Computed values

Within rev-vdW-DF2, Ti(C6H6)2 adsorbed on Si-terminated TiSi(210) (axes b < c < a) (remark: this method missed its lab check) is found to have an adsorption energy (negative if bound) of -1.03 eV and a formation energy (against Ti(s), CH4(g) and H2(g)) of 11.58 eV.

An H atom (of a hydroxyl; nearest O at 0.980 and 1.80 Å; its O has Zn at 2.01 Å (which has 4 O), Ga at 2.19 Å (5 O), In at 2.21 Å (6 O)) at interstitial H (charge +1; as a hydroxyl; nearest metals Zn at 2.3 Å, In at 2.3 Å, Zn at 2.4 Å, Ga at 2.7 Å and Zn at 3.0 Å) in amorphous 2:1:3 indium-gallium-zinc oxide was studied in r²SCAN (remark: such values missed their lab check, which had only other elements; a learned potential made the glass), where its quadrupole coupling C_Q of ²H equals 0.252 MHz and its field-gradient asymmetry η equals 0.05.

gaseous Co(OMe)2 (name: dimethoxocobalt) was studied in B2GP-PLYP-D3(BJ)//ωB97X-D3(BJ) (remark: not checked against measurements; spin-contaminated; an electronic state is unsure), where its vertical electron affinity equals 0.62 eV.

Within RPBE//rev-vdW-DF2, CH3C(C)CH adsorbed on the Ru(0001) surface precovered with 3.9 × 10^14 N atoms/cm² (surface cell area 1.02 nm²) (remark: the same calculation in rev-vdW-DF2 missed its lab check on clean surfaces; the layer rearranges into a higher form than its reference, and a lower one may exist; the search may have missed a lower arrangement of the layer) is found to have a formation energy (against CH4(g) and H2(g)) of 5.01 eV and a change in adsorption energy from the clean surface (positive if weaker) of 0.71 eV.